Simulation summary

| compound | symmetry | case | theory | result |
|---|---|---|---|---|
| Ga6N5P | P3m1, #156 | +1% biaxial strain in the (0001) plane | GFN1-xTB (tight binding) | strain energy Es 1.540 meV/atom; mean biaxial stress (tension positive) 1.673 GPa |
| tetragonal Ruddlesden-Popper Sr3Hf2O7 | I4/mmm, #139 | +2% uniaxial strain along [110] | SevenNet-l3i5 (machine-learned potential) | volume per atom 15 Å3/atom |